Simulation summary

- TiNbS₃Se in #8: rVV10 E_form -1.2 eV/atom
- YGaAl₂N₄ in #8: r²SCAN E_form -1.3 eV/atom
- NaLi₂AcP₂ in #164: PET-OMat-S+D3(BJ) (machine-learned potential) E_form -1.0 eV/atom
- RbNa₂OCl in #127: MACE-MPA-0+D3(BJ) (machine-learned potential) (remark: doubtful) E_form -1.6 eV/atom
- AgCuZn2 in I-4m2: PET-OMat-S (machine-learned potential) E_form 0.0 eV/atom
- TaWMoC₃ in #146: r2SCAN+SOC E_form -0.2 eV/atom
- SrPbAlTaO₆ in #216: SevenNet-l3i5 (machine-learned potential) E_form -2.6 eV/atom
- BeBiO₃ in #146: LDA (remark: doubtful: it includes the strain energy of another functional's geometry) E_form -1.7 eV/atom